Calculated properties

Y4TeSe2S (P2/m, monoclinic) / r2SCAN meta-GGA / single-crystal elastic constant C44 59.9 GPa / single-crystal elastic constant C55 57.2 GPa / single-crystal elastic constant C66 36.7 GPa / single-crystal elastic constant C15 -26.2 GPa / single-crystal elastic constant C25 27.0 GPa / single-crystal elastic constant C35 1.3 GPa
Sc4RuGa3 (P4/mmm, tetragonal) / r2SCAN meta-GGA / per-atom electron population of the occupied Ga(4p) states 2.4 / occupied Ga 4p band center relative to the Fermi level -2.53 eV
C12H6MnN2O4 (C2/c, monoclinic) / r2SCAN+rVV10 shifted to the HSE06 gap / direct absorption edge (α = 1 μm⁻¹) 2.79 eV / calculated onset–gap separation (E_onset − E_gap) 0.09 eV / direct absorption edge (α = 10 μm⁻¹) 2.83 eV / direct-transition absorption coefficient α(589 nm) 0.00 per μm / η_max of an ideal 0.5 μm thick solar cell (direct transitions only) 6.2 %
double perovskite NaLaFeWO6 / r2SCAN+U / Bader partial charge averaged over Na sites 0.90 e / Bader partial charge averaged over La sites 2.17 e / Bader partial charge averaged over Fe sites 1.52 e / Bader partial charge averaged over W sites 3.15 e / Bader partial charge averaged over O sites -1.29 e
YbCdP2O7 (P-1, triclinic) / HSE06 hybrid DFT / calculated minimum direct band gap 1.06 eV
BiIn2TeO8 (Cmmm, orthorhombic) / r2SCAN meta-GGA / DOS at E_F 0.11 per eV per atom
CsLiBa2I6 (R3, rhombohedral) / r2SCAN+rVV10 / E_form -1.79 eV atom⁻¹
LiCl·2H2O (P2_1/c, monoclinic) / r2SCAN+rVV10 / shortest O–H bond length 0.97 Å / shortest Li–O bond length 2.06 Å / shortest H–Cl bond length 2.12 Å